Calculated properties

With r2SCAN+rVV10, we obtain for a C atom (in C4H13N2OZr; bonded to 3 H and N; C-N 1.47 Å; one of 3 alike) of the adsorbed product of the step O-Zr(NMe2)3* + H2O → O-Zr(NMe2)2(OH)* + HNMe2 (earlier: Zr(NMe2)4 binds at O-H and loses NMe2 as HNMe2) on (101) face of alpha-cristobalite SiO2 carrying 4.9 hydroxyls per square nanometre as single silanols (0.61 nm⁻² coverage) (remark: the product may have lower forms) a shortest C–H bond of 1.09 Å, a longest C–H bond of 1.10 Å and a Δz above the uppermost heavy atom of the adsorbate-free surface of 2.9 Å.